Crystal & Space group & Case & Theory & Remark & Result \\
\hline
Pb$_3$S$_2$Se(010) surface & P2$_1$/m, No. 11 & slab thickness = 12.0 Å & GGA-PBEsol & - & CBM depth below vacuum 3.40 eV \\
L12 Cu$_3$Pd & Pm$\bar{3}$m, No. 221 & Mo$_{\mathrm{Pd}}$, 12.5% Mo doping & GGA-PBEsol & - & electronic DOS in a window of about ±0.4 eV centered on the Fermi energy 0.510 states/eV per atom \\
FeMoNiPt & - & (100) film, ~7 Å thick, outermost Fe replaced by Cr & optPBE-vdW & - & electronic DOS in a window of about ±0.2 eV centered on the Fermi energy 1.072 states/eV per atom; spin polarization P close to the Fermi level -2.45 %; max. atomic spin moment m$_s$ 3.066 μ_B \\
AlNiPdTi(110) surface & F$\bar{4}$3m, No. 216 & slab thickness = 10.6 Å & SevenNet-l3i5 (machine-learned potential) & - & E$_{surf}$ 1.33 J/m² \\
Co$_6$NiTi$_5$ & Immm, No. 71 & - & r²SCAN & - & mean atomic volume 12.3 Å^3/atom \\
La2TeS2 & Fddd & - & PET-OMat-S+D3(BJ) (machine-learned potential) & - & E$_{form}$ -1.98 eV per atom \\
Pt4PdAu & P4/mmm & - & vdW-DF2 & doubtful: it includes the strain energy of another functional's geometry & E$_{form}$ 0.17 eV per atom \\
Cd$_4$HgSeTe$_4$(010) surface & Imm2, No. 44 & slab thickness = 11.4 Å & r²SCAN & - & E$_{surf}$ 0.29 J/m² \\